Computed values

Crystal	Symmetry	System	Theory	Remark	Result	measured
GeNb4Si3W2	Amm2, no. 38	-	r2SCAN meta-GGA	-	bulk modulus 220 GPa	-
MgTe	-	(010) film, about 14 Å thick, with S for the outermost Te	GGA-PBEsol	-	mean distance to the nearest neighbour 2.617 Å; height between the outermost atoms 10.64 Å; distance from a replaced site to the nearest atom of the rest of the film 2.419 Å	-
La7O12Y	Pm, no. 6	-	GGA-PBEsol	-	formation energy -3.4 eV per atom	-
Cd3Hg2S4Se	I-4m2, no. 119	-	HSE06 hybrid DFT	-	calculated band gap 1.0 eV	-
L12 Cu3Pt	-	point defect Pb_Pt, 1 of 8 replaced	BEEF-vdW	doubtful: it includes the strain energy of another functional's geometry	substitution energy 1.3 eV	-
Al4CoCu4NiPt2Ta4	I-42m, no. 121	-	HSE06 hybrid DFT	-	density of states within about 0.4 eV of the Fermi level 0.277 states/eV per atom; energy of mixing from Ta2PtNiCu2Al2 and Ta2PtCoCu2Al2 in the P-4m2 structure -0.472 meV/atom	-
Pt2Si2TiZr(010)	Pmc2_1, no. 26	14.9 Å thick film	r2SCAN meta-GGA	-	surface energy 2.4 J/m²	-
Ag2Al	C2/c	-	r2SCAN meta-GGA	-	lattice constant a 8.473 Å; lattice constant b 5.016 Å; lattice constant c 5.472 Å; density 8.163 g/cm³; mean distance to the nearest neighbour 2.792 Å; β of the conventional cell 121.9 °	Ag2Al (Mg type (hP2), P63/mmc): density = 8.12 g/cm³